Compound  Symmetry  Case  Method  Remark  Result
Sc$_{5}$In$_{2}$N$_{7}$  I4/mmm  -  r2SCAN meta-GGA  doubtful  harmonic mean of the directional hole effective masses 0.532 m_e
CaPbSe$_{2}$  R$\bar{3}$m  -  WC  -  harmonic mean of the directional hole effective masses 0.268 m_e
Al$_{4}$PSbAs$_{2}$  I$\bar{4}$  +1.6% biaxial strain in the (110) plane  DFT (PBEsol)  -  harmonic mean of the directional hole effective masses 0.230 m_e; strain energy 5.192 meV atom⁻¹; average in-plane stress (σ$_{xx}$ + σ$_{yy}$)/2 (tensile > 0) 2.205 GPa
Sn$_{4}$S$_{7}$Se  Cm  -1% uniaxial strain along [001]  DFT-LDA  -  harmonic mean of the directional hole effective masses 0.564 m_e; strain energy 0.831 meV atom⁻¹; uniaxial normal stress (compression negative) -1.225 GPa